{"compound": "pristine Co(0001) compared to a-SiO₂ with a surface OH density of 4.1 per nm²", "system": "initial uptake of MoCl5 after the inhibitor (dimethylamino)trimethylsilane (100 Pa; a layer with a one-molecule gap in each cell wherever it stays), under 10 Pa of precursor", "method": "transition-state theory on r2SCAN+rVV10 (no better than guessing on published processes)", "remark": "this method missed its lab check on sticking probabilities; first steps on ideal surfaces, not a film's selectivity; one patch of a glass that a learned potential made; the slab has a lower form; this approach missed its lab check on selectivity; uptake on Co(0001) is rough", "log10 of the Co(0001)/SiO₂ uptake rate ratio at 250 °C": 6.2}